Calculated properties

Crystal & System & Theory & Remark & E$_a$ [eV] & Activation barrier for the reverse reaction, starting from the adsorbed products [eV] \\
\hline
α-cristobalite SiO2(101) with 4.9 single silanols per nm² & reaction O-H* + O-AlMe(OiPr)* → (O)2Al(OiPr)* + CH4 (later ligand exchange; following O-H* + AlMe2(OiPr) → O-AlMe(OiPr)* + CH4; the grafted Al is bonded to one O and one OH of the surface), 1.63 nm² cell & HSE06-D3(BJ)//r2SCAN+rVV10 with a ωB97M-V cluster correction & r2SCAN+rVV10 missed its lab check on barriers & 0.92 & 1.64 \\